Calculated properties

Within r²SCAN+U, CoEr2BaO5 (space group Pnma) is found to have an electron effective mass for density of states calculations of 5.1 m0, an effective DOS Nc (T = 300 K) of 2.9e+20 per cm³, an energy of the next same-spin conduction band above the lowest conduction band of 0.00 eV, a valence-band hole effective mass of 41 m0, a density-of-states mass md* for holes of 20 m0 and a NV (300 K) of 2.2e+21 per cm³. Within DFT (r2SCAN), NaAgGaF6 (space group P42nm) is found to have an electron effective mass for density of states calculations of 10 m0, an effective DOS Nc (T = 300 K) of 8.1e+20 per cm³, an energy of the next same-spin conduction band above the lowest conduction band of 0.00 eV, a density-of-states mass md* for holes of 33 m0, a NV (300 K) of 4.8e+21 per cm³ and a splitting between the top valence band and the next same-spin band of 0.00 eV. Within r²SCAN+U, MoSr2Li3O6 (space group C2/m) is found to have an electron effective mass for density of states calculations of 17 m0, an effective DOS Nc (T = 300 K) of 1.7e+21 per cm³, an energy of the next same-spin conduction band above the lowest conduction band of 0.08 eV, a density-of-states mass md* for holes of 18 m0, a NV (300 K) of 1.9e+21 per cm³ and a splitting between the top valence band and the next same-spin band of 1.77 eV. Within r²SCAN+rVV10, C10H20N4O4S (space group P-1) is found to have an electron effective mass for density of states calculations of 10 m0, an effective DOS Nc (T = 300 K) of 7.9e+20 per cm³, an energy separation between the two lowest conduction bands of 0.03 eV, a valence-band hole effective mass of 8.3 m0, a density-of-states mass md* for holes of 6.8 m0 and a NV (300 K) of 4.5e+20 per cm³. SrBiO4B (space group P2_1/c) was studied in DFT (r2SCAN), where its electron effective mass for density of states calculations equals 1.1 m0, its effective DOS Nc (T = 300 K) equals 3e+19 per cm³, its energy separation between the two lowest conduction bands equals 0.18 eV, its valence-band hole effective mass equals 2.3 m0, its density-of-states mass md* for holes equals 6.4 m0 and its NV (300 K) equals 4e+20 per cm³.